Calculated properties

MnPdSeS3 (Cm) by rev-vdW-DF2 => highest spin moment of any atom 2.627 Bohr magnetons
C5 Hf2 Nb2 W1 (R3m, No. 160), R3m configuration, 10% heteroatomic pairs by PBEsol => near-Fermi-level density of states (DOS, window half-width ≈ 0.4 eV) 0.308 states/eV per atom, energy relative to the R3m ordering with 20% unlike pairs 20.09 meV per atom